First-principles data

Formula  Case  Theory  Remark  max. recoil KE of any N slab atom [eV]  max. recoil KE of any F slab atom [eV]  max. recoil KE of any H slab atom [eV]
rearranged configuration of F- and NH-bearing amorphous Si3N4  one impact of a neutral 25 eV He atom, along the normal, straight-in line passing 1.77 Å from H (z = +0.7 Å) and 1.30 Å from N (z = 0), z from the top, slab at 0 K  r2SCAN molecular dynamics  one trajectory, not a mean; a learned potential made the glass  1.73  1.14  0.78